Calculated properties

Crystal  Space group  Case  Functional  Remark  Result
tetragonal Ti2FeIr  P4/mmm  neutral Ti vacancy, 32-atom cell, chemical potentials of the pure elements  MS0  doubtful: it includes the strain energy of another functional's geometry  formation energy 2.88 eV
InGaAl2N4  I-4  Zn substituting for Al (site 1 of 2), 1 in 8  DFT-r2SCAN  -  total magnetic moment per cell 0.989 Bohr magnetons; max. atomic spin moment ms 0.150 Bohr magnetons